Within a mean-field microkinetic model on r2SCAN+rVV10//rev-vdW-DF2 (worse than guessing on published processes), thermal atomic layer deposition of rhodium from [Rh(C2H4)2(acac)] and HCOOH on the Rh(211) surface (doses: 10 Pa for 2 s then 100 Pa for 10 s, with 5 s purges, acac: acetylacetonate) (remark: this model missed its lab check; every site acts as a step edge in the model; the model has no sink for the precursor's carbon, so any that stays limits growth; the slab's lower magnetic state isn't used; no growth of Rh, with solid C favoured; that may be false, as this functional puts deposition too far uphill) is found to have a net growth per cycle of rhodium at a deposition temperature of 100 °C of 0.00 atoms/nm².